compound & symmetry & system & theory & E_vac − E_CBM [eV] \\
\hline
AgZnAsO₄(100) surface & I-4, #82 & film 5.0 angstroms in thickness & HISS+SOC & 3.3 \\